rev-vdW-DF2 gives the reaction Ti(CH3)Cp2* → TiCp2* + CH3* on Si/Ti-terminated C54-TiSi2(131) (axes a < b < c) a d(Ti–C) at the transition state for the bond being cleaved of 3.41 angstrom, a magnitude of the imaginary frequency at the transition state in the rigid-slab approximation of 145 cm^-1, a net QTAIM charge on the adsorbate in the transition state of -0.29 e and a zero-point energy correction to the forward activation energy of -0.04 eV.